When In3Al3As5P in Cm is calculated with PET-OMAD-S (machine-learned potential), the longitudinal wave speed cL in a polycrystal is 4.696 km/s, the S-wave velocity of the polycrystalline material is 2.538 km/s and the elastic Debye temperature θD is 288.8 K.
We ran PET-OMAD-S (machine-learned potential) on monoclinic Ga2Al2SbAs3 in Pm and found that its longitudinal wave speed cL in a polycrystal is 4.816 km/s, its S-wave velocity of the polycrystalline material is 2.730 km/s and its elastic Debye temperature θD is 312.4 K.
When orthorhombic ordered AlP0.25As0.75 in Amm2 is calculated with DFT-PBEsol, the longitudinal wave speed cL in a polycrystal is 6.204 km/s, the S-wave velocity of the polycrystalline material is 3.478 km/s and the elastic Debye temperature θD is 409.5 K.
We ran Stillinger-Weber (force field) on coloradoite (HgTe) and found that its longitudinal wave speed cL in a polycrystal is 2.759 km/s, its S-wave velocity of the polycrystalline material is 1.335 km/s and its elastic Debye temperature θD is 138.3 K. Measurements on HgTe (F-43m) find a longitudinal speed of sound of 2.76 km/s (298 K) and a Debye temperature of 142 K (sphalerite, 0 K).
When cubic Mo6AlPt in Pm-3 is calculated with DFT-PBEsol, the longitudinal wave speed cL in a polycrystal is 6.328 km/s, the S-wave velocity of the polycrystalline material is 3.430 km/s and the elastic Debye temperature θD is 461.0 K.
When InN in F-43m is calculated with DFT-PBE (remark: doubtful), the longitudinal wave speed cL in a polycrystal is 5.277 km/s, the S-wave velocity of the polycrystalline material is 2.695 km/s and the elastic Debye temperature θD is 355.8 K. In experiments on InN (P63mc), the Debye temperature is 660 K (298 K).
We ran PET-OMat-S+D3(BJ) (machine-learned potential) on AlIn2Ga9N12 in P31m and found that its longitudinal wave speed cL in a polycrystal is 7.028 km/s, its S-wave velocity of the polycrystalline material is 4.023 km/s and its elastic Debye temperature θD is 580.1 K.
We ran DFT-PBEsol on In2Ga3N5 in C2 and found that its longitudinal wave speed cL in a polycrystal is 6.427 km/s, its S-wave velocity of the polycrystalline material is 3.490 km/s and its elastic Debye temperature θD is 494.6 K.
We ran GFN1-xTB (tight binding) on SnGe in F-43m and found that its longitudinal wave speed cL in a polycrystal is 4.128 km/s, its S-wave velocity of the polycrystalline material is 2.023 km/s and its elastic Debye temperature θD is 222.1 K.
We ran DFT-PBE on monoclinic GaAl2As2Sb in Cm and found that its longitudinal wave speed cL in a polycrystal is 4.993 km/s, its S-wave velocity of the polycrystalline material is 2.885 km/s and its elastic Debye temperature θD is 323.0 K.
When AlSb is calculated with DFT (r2SCAN), the longitudinal wave speed cL in a polycrystal is 4.867 km/s, the S-wave velocity of the polycrystalline material is 2.780 km/s and the elastic Debye temperature θD is 297.4 K. As measured, it has a longitudinal speed of sound of 4.91 km/s, a transverse speed of sound of 2.84 km/s and a Debye temperature of 295 K (sphalerite, 300 K).
We ran MACE-MPA-0 (machine-learned potential) on cubic perovskite KBiO3 and found that its longitudinal wave speed cL in a polycrystal is 4.862 km/s, its S-wave velocity of the polycrystalline material is 2.879 km/s and its elastic Debye temperature θD is 376.9 K.
When tetragonal Cd4Te2SeS in P-42m is calculated with DFT-PBEsol, the longitudinal wave speed cL in a polycrystal is 3.488 km/s, the S-wave velocity of the polycrystalline material is 1.630 km/s and the elastic Debye temperature θD is 176.1 K.
We ran PET-MAD-S 1.6 (machine-learned potential) on cubic ordered Al0.75Ga0.25P in P-43m and found that its longitudinal wave speed cL in a polycrystal is 7.176 km/s, its S-wave velocity of the polycrystalline material is 4.146 km/s and its elastic Debye temperature θD is 501.0 K.
We ran MACE-MPA-0 (machine-learned potential) on rhombohedral AlIn3SbAs3 in R3m and found that its longitudinal wave speed cL in a polycrystal is 4.014 km/s, its S-wave velocity of the polycrystalline material is 2.080 km/s and its elastic Debye temperature θD is 224.3 K.
When monoclinic Ga5AlPN5 in Cm is calculated with SevenNet-l3i5 (machine-learned potential), the longitudinal wave speed cL in a polycrystal is 6.614 km/s, the S-wave velocity of the polycrystalline material is 3.599 km/s and the elastic Debye temperature θD is 512.1 K.